HSE06 run on Ti5Ta5Si6 (Amm2), neutral Ta vacancy (next to 5 Si, 4 Ta and 6 Ti), 32-atom cell, from the pure elements (remark: doubtful: it includes the strain energy of another functional's geometry) finished: ΔEf = 3.3 eV